Calculated properties

ScSbO4 (I-4) / revPBE+D3(BJ)-ATM / arithmetic mean of the Voigt and Reuss shear moduli 4.42 GPa / aggregate Young's modulus Y (VRH) 11.27 GPa / elastic stiffness coefficient c11 18.20 GPa / elastic stiffness coefficient c12 -2.26 GPa / elastic stiffness coefficient c13 6.83 GPa
RuSe2 (ruthenium diselenide) (Pa-3) / LDA / arithmetic mean of the Voigt and Reuss shear moduli 104.3 GPa / aggregate Young's modulus Y (VRH) 259.2 GPa / elastic stiffness coefficient c11 353.5 GPa / elastic stiffness coefficient c12 75.33 GPa / elastic stiffness coefficient c44 85.89 GPa